one V atom on free-standing monolayer 1H-MoS2 with two neighbouring empty S columns by HSE06+rVV10 on r2SCAN+rVV10 geometries (remark: the same calculation in r2SCAN+rVV10 missed its lab check; at its deepest site the atom has taken the place of one S, which it pushed off) => binding energy (at its deepest site, against the free atom, positive if bound) 4.23 eV, energy relative to an adatom on the pristine sheet (at its deepest site) -2.22 eV
fluorinated wurtzite ZnO(10-10) with 11.9 F per nm², surface F atom (bonded to Zn, and to Ta of the adsorbate; 1.0 Å below the adsorbate-free surface's top heavy atom) beside reacted TaCl5 (split into Cl4Ta (on F, O and Zn) and Cl (on Zn)), adsorbed at a surface density of 0.75 × 10¹⁴ per cm² by r2SCAN on r2SCAN+rVV10 geometries (remark: the surface is metastable, as it has a lower form; other products may be lower) => Bader charge of F (ground state) -0.71 e, Bader charge of F (with the core hole, counting its charge) -0.03 e
CaF2 [Fm-3m], La on Ca's site next to a vacancy of Ca, in its lowest form at each charge by DFT-r2SCAN (remark: not checked against measurements) => lowest principal value of the elastic dipole (positive if it expands the crystal) (charge -1, Fermi level at the valence band top) 10.1 eV, middle principal value of the elastic dipole (positive if it expands the crystal) (charge -1, Fermi level at the valence band top) 11.3 eV, highest principal value of the elastic dipole (positive if it expands the crystal) (charge -1, Fermi level at the valence band top) 12.4 eV
NH₂–H bond-breaking step NH₃* → NH₂* + H* on Al-terminated D023-ZrAl₃(110) by rev-vdW-DF2 (remark: this method missed its lab check) => activation barrier from the adsorbed reactant 1.04 eV, energy of the transition state relative to the gas-phase reactant 0.11 eV
N₂H₄* → 2 NH₂* on CO-precovered Rh(111) (9.9 CO/nm²), periodic surface cell of 1.01 square nanometres by harmonic transition-state theory on r2SCAN+rVV10//rev-vdW-DF2 (remark: the same calculation in rev-vdW-DF2 missed its lab check on clean surfaces' barriers; the slab's lower magnetic state isn't used) => log10 of the forward rate constant in s⁻¹ (200 °C) 0.1, log10 of the forward rate constant in s⁻¹ (300 °C) 2.5, log10 of the forward rate constant in s⁻¹ (400 °C) 4.2, log10 of the backward rate constant in s⁻¹ (300 °C, per site at unit coverages) -0.5
CH₃C(O)OOH + GeH(GeH₃)(SiH₃)₂ → CH₃COOH + Ge(OH)(GeH₃)(SiH₃)₂ (in water), undissociated species, c = 1 mol/L, pure H2O as implicit solvent only by ωB97M-V/SMD//B3LYP-D4 (remark: checked against only a few measurements) => Gibbs energy of reaction at 25 °C -347.2 kJ/mol, electronic energy of reaction -353.8 kJ/mol
H interstitial near the amorphous La₂O₃/amorphous SiO₂ interface, site in a-La₂O₃ at 4.0 Å from interface no. 1, bound to 1 O in the +2 state and to 2 La in the -1 state, Fermi energy at the a-La₂O₃ valence band edge, vs. H₂ molecules by DFT-r2SCAN (remark: one site in one model; its depth differs with its charge; not checked against measurements) => formation energy (charge -1) 2.32 eV
HfO₂ (polar orthorhombic, No. 29) doped with Si and Ce on 3.12% and 3.12% of the cation sites respectively, zero stress, single Hf₃₀SiCeO₆₄ SQS cell, homogeneous polarization switching with polar and spacer layers interchanged by r2SCAN+rVV10 (remark: not checked against measurements) => energy of the reversed state relative to the start, with the dopants left in place 1.1 meV per formula unit, spontaneous polarization (half the charge switched along c) 47.9 μC/cm²
non-crystalline In–Ga–Zn oxide with [In]:[Ga]:[Zn] = 1:2:1, In atom (with a share of the trapped electrons; neighbours O at 2.11, 2.11 and 2.24 Å; nearest metal In at 2.91 Å; 3.6 Å from the defect) at an O vacancy holding one H (charge -1; as H on metal; the missing O was bonded to 1 In and 2 Ga; nearest metals Ga at 1.9 Å, Ga at 1.9 Å, Zn at 3.0 Å, Ga at 3.1 Å and Ga at 3.2 Å) by DFT-r2SCAN (remark: such values missed their lab check, which had only other elements; a learned potential made the glass; it may ionize in a larger cell; metals trap two of the electrons, and in HSE06 such forms are almost never as stable as charge +1; includes a lasting rearrangement of the glass) => quadrupole coupling C_Q of ¹¹⁵In -324 MHz, field-gradient asymmetry η 0.79
baddeleyite (ZrO₂), Hf_Zr–Oᵢ center, charge -1, spin 1/2, about C1 symmetry, nucleus: O with 3 Zr at 2.05 to 2.16 Å, 2.51 Å from the atom with the most spin by PBEsol on HSE06 geometries (remark: this charge is never the stable one; the sign means little, as η is near 1) => quadrupole coupling eQVzz/h of ¹⁷O 0.65 MHz
CoSi [P2₁3, #198], interstitial He diffusion by PBEsol + harmonic transition-state theory on rescaled r2SCAN geometries and vibrations (remark: not checked against measurements; most of the impurity would be trapped at vacancies, so a measured diffusivity would be lower) => log10 of the diffusivity in m²/s (100 °C) -10.7, log10 of the diffusivity in m²/s (400 °C) -9.2, log10 of the diffusivity in m²/s (800 °C) -8.5, activation energy of diffusion (Arrhenius slope at 400 °C) 0.26 eV, log10 of the diffusion prefactor D0 in m²/s (400 °C) -7.2
NF₃ on θ = 0.5 ML O (threefold hollows, 2×1) on W(110), not dissociated, surface concentration 0.88E14 cm-2 by r2SCAN+rVV10 (remark: at best metastable, as a reacted form is lower in r2SCAN+rVV10) => shortest bond from adsorbate N to surface W 2.83 Å, largest change in F-N bond length on adsorption -0.010 Å
shorted metal-ferroelectric-metal structure of Pca2_1 ZrO₂(001) with W(110) as top and bottom electrodes, 8 cation planes thick, bcc W strained to fit the film, abrupt single-domain model, polarization counted from cubic fluorite, with 1/2 O removed and 1/2 N added for each outermost cation at its top interface, at the bottom electrode by PBEsol with a finer k-mesh on r2SCAN+rVV10 geometries (remark: the same calculation in r2SCAN+rVV10 missed its lab check; includes any change in the interface's bonding) => change in the electron barrier on polarization switching (pointing away from the electrode minus toward it) -0.35 eV
amorphous In-Ga-Zn oxide (In:Ga:Zn = 5:1:6), Zn atom (bonded to 4 O; 3.32 Å from the defect) at an O vacancy with one H 2.7 Å away (charge -1; as H on metal; the missing O was bonded to 1 In and 3 Zn; the metals nearest to the vacant site are Zn at 1.6 Å, Zn at 1.8 Å, In at 2.0 Å, Zn at 2.2 Å and Zn at 3.1 Å) by LAK on r2SCAN geometries (remark: such values missed their lab check; a learned potential made the glass; it may ionize in a larger cell; metals trap two of the electrons, and in HSE06 such forms are almost never as stable as charge +1) => quadrupole coupling C_Q of ⁶⁷Zn 25.6 MHz
(101)-oriented alpha-cristobalite SiO₂ with 4.9 Q3 Si-OH surface sites per nm², band of the Si-O stretch of OH bonded to Si (mixed with the bend of OH bonded to Si; motion of the slab's own bonds; 7 modes per cell) at the reacting site before the step O-SiMe3* + Al2Me6 → O-Al2Me5* + SiMe4 (earlier: SiMe3(NMe2) binds at O-H and loses NMe2 as HNMe2), slab model with a cell area of 1.6 nm² by r2SCAN+rVV10 (remark: such values missed their lab check in r2SCAN+rVV10) => harmonic wavenumber (intensity-weighted mean) 920 cm-1, harmonic wavenumber with D in place of H 900 cm-1
zinc-blende GaAs [F-43m], interstitial Mo, in its lowest form at each charge by DFT-r2SCAN => lowest principal value of the elastic dipole (positive if it expands the crystal) (charge +2, Fermi level at the valence band top) 5.4 eV, middle principal value of the elastic dipole (positive if it expands the crystal) (charge +2, Fermi level at the valence band top) 6.6 eV, highest principal value of the elastic dipole (positive if it expands the crystal) (charge +2, Fermi level at the valence band top) 6.6 eV
decomposition of adsorbed Al(N(CH₃)₂)2 to Al(N(CH₃)₂)* + N(CH₃)₂* on the Al-terminated Ni₂Al₃(10-11) slab by harmonic transition-state theory on optB88-vdW//rev-vdW-DF2 (remark: the same calculation in rev-vdW-DF2 missed its lab check on barriers) => log10 of the forward rate constant in s⁻¹ (200 °C) 7.1, log10 of the forward rate constant in s⁻¹ (300 °C) 8.3, log10 of the forward rate constant in s⁻¹ (400 °C) 9.2, log10 of the backward rate constant in s⁻¹ (300 °C, per site at unit coverages) 6.8
wurtzite AlN [P6₃mc, #186], Ga_Al–Sc_Al center, charge 0, atom: Sc with 4 N at 2.04 to 2.07 Å, part of the defect by r2SCAN ΔSCF (remark: such values missed their lab check, which had only other elements) => core-level Sc 2p binding-energy shift (relative to Sc on Al's site at charge 0) -0.03 eV, initial-state part of the Sc 2p shift (relative to Sc on Al's site at charge 0) -0.02 eV, final-state (screening) part of the Sc 2p shift (relative to Sc on Al's site at charge 0) -0.01 eV
decomposition of surface-bound H₂O to surface-bound OH and H on Ir(111) with 7.8 coadsorbed CO per nm², periodic surface cell of 1.03 square nanometres by r2SCAN+rVV10//rev-vdW-DF2 (remark: the same calculation in rev-vdW-DF2 missed its lab check on clean surfaces' barriers; the layer rearranges into a higher form than its reference, and a lower one may exist; it binds differently on the clean surface) => energy of the transition state less that on the clean surface, both relative to the gas 0.28 eV
hydroxylated monoclinic HfO2(-111), with 2.3 terminal OH and 2.3 bridging OH per nm², band of the bend of OH bonded to Hf (one mode per cell) at the reacting site before the step O-H* + SiH3(NSi2H6) → O-SiH3* + disilazane, 1.3 nm² cell by r2SCAN+rVV10 (remark: not checked against measurements) => infrared intensity (per cell, field normal to the surface) 23 km/mol
ligand redistribution SiBr₄(g) + Al(C₂H₅)₃(g) → SiBr₃CH₂CH₃(g) + Al(C₂H₅)₂Br(g) by PBE0-D3(BJ)//ωB97X-D3(BJ) (remark: not checked against measurements) => activation enthalpy at 298 K (from separated reactants, singlet path) 62.5 kJ/mol
H-covered Ru(0001) (θ = 1 ML, fcc sites), C atom (in C12H31MoN4, which has no bond to the surface; bonded to 3 H and N; C-N 1.45 Å) of reacted Mo(NtBu)2(NMe2)2 (turned into C12H31MoN4 (with H from the slab, with no bond to the surface)), adsorbed at a surface density of 0.63 × 10¹⁴ per cm² by r2SCAN ΔSCF on r2SCAN+rVV10 geometries (remark: not checked against measurements; other products may be lower) => initial-state part of the C 1s shift (relative to C bonded to 3 H and N in gaseous Mo(NtBu)2(NMe2)2, after adding the adsorbate-free surface's work function) 1.66 eV
Al₈SbAs₇ [F-43m, #216], Ta_Al defect, ordered alloy, 16e site, CN = 4 (As), mean bond 2.48 Å by DFT-HSE06 => emission width at 300 K (electron capture at charge +1) 0.20 eV
a-GaZnO (Ga:Zn = 2:1), O atom (bonded to 2 Ga and 1 Zn at 1.85 to 1.98 Å) (the higher in coupling of 2 such), quenched structure 3, no defects by LAK on r2SCAN geometries (remark: such values missed their lab check; a learned potential made the glass) => quadrupole coupling C_Q of ¹⁷O 5.32 MHz